When ZrTaNb3 [Cmcm] is calculated with r2SCAN, the absorption of a small sphere in water (400 to 700 nm) is 16 μm²/μm³ and the absorption of a small sphere in water (700 to 1350 nm) is 3.4 μm²/μm³. We ran r2SCAN on SrAlSn3 [I4mm] and found that its absorption of a small sphere in water (400 to 700 nm) is 9.9 μm²/μm³ and its absorption of a small sphere in water (700 to 1350 nm) is 3.9 μm²/μm³. We ran r2SCAN on WPtCu [P4/nmm] and found that its absorption of a small sphere in water (400 to 700 nm) is 11 μm²/μm³ and its absorption of a small sphere in water (700 to 1350 nm) is 3.3 μm²/μm³. We ran r2SCAN on orthorhombic La2Pd5 [No. 66] and found that its absorption of a small sphere in water (400 to 700 nm) is 13 μm²/μm³ and its absorption of a small sphere in water (700 to 1350 nm) is 6.9 μm²/μm³. When tetragonal Sr2Ag3ZnGe4 [No. 115] is calculated with r2SCAN, the absorption of a small sphere in water (400 to 700 nm) is 22 μm²/μm³ and the absorption of a small sphere in water (700 to 1350 nm) is 7.1 μm²/μm³. We ran r2SCAN on tetragonal SrPd2As2 [No. 123] and found that its absorption of a small sphere in water (400 to 700 nm) is 23 μm²/μm³ and its absorption of a small sphere in water (700 to 1350 nm) is 10 μm²/μm³. When monoclinic Sr2GaGeAs [No. 11] is calculated with r2SCAN+rVV10, the absorption of a small sphere in water (400 to 700 nm) is 13 μm²/μm³ and the absorption of a small sphere in water (700 to 1350 nm) is 3.5 μm²/μm³. When tetragonal CaGaN [No. 129] is calculated with r2SCAN, the absorption of a small sphere in water (400 to 700 nm) is 28 μm²/μm³ and the absorption of a small sphere in water (700 to 1350 nm) is 6.6 μm²/μm³. When trigonal Ti3MnC2As2 [No. 156] is calculated with r2SCAN, the absorption of a small sphere in water (400 to 700 nm) is 13 μm²/μm³ and the absorption of a small sphere in water (700 to 1350 nm) is 5.3 μm²/μm³. When YRuRhGe2 [I-4m2] is calculated with r2SCAN, the absorption of a small sphere in water (400 to 700 nm) is 18 μm²/μm³ and the absorption of a small sphere in water (700 to 1350 nm) is 6.9 μm²/μm³. We ran r2SCAN on orthorhombic TaPd6Cu5 [No. 65] and found that its absorption of a small sphere in water (400 to 700 nm) is 12 μm²/μm³ and its absorption of a small sphere in water (700 to 1350 nm) is 3.5 μm²/μm³. We ran r2SCAN on rhombohedral Au6Zn7 [No. 166] and found that its absorption of a small sphere in water (400 to 700 nm) is 10 μm²/μm³ and its absorption of a small sphere in water (700 to 1350 nm) is 3.0 μm²/μm³. We ran r2SCAN on tetragonal InGa2Sn [No. 123] and found that its absorption of a small sphere in water (400 to 700 nm) is 3.3 μm²/μm³ and its absorption of a small sphere in water (700 to 1350 nm) is 0.95 μm²/μm³. When monoclinic La4GaSe2S [No. 10] is calculated with r2SCAN+rVV10, the absorption of a small sphere in water (400 to 700 nm) is 25 μm²/μm³ and the absorption of a small sphere in water (700 to 1350 nm) is 11 μm²/μm³. We ran r2SCAN on orthorhombic La3Mg4Si4 [No. 71] and found that its absorption of a small sphere in water (400 to 700 nm) is 11 μm²/μm³ and its absorption of a small sphere in water (700 to 1350 nm) is 5.4 μm²/μm³. We ran r2SCAN on orthorhombic Y3Ni2Sn3 [No. 63] and found that its absorption of a small sphere in water (400 to 700 nm) is 16 μm²/μm³ and its absorption of a small sphere in water (700 to 1350 nm) is 6.4 μm²/μm³.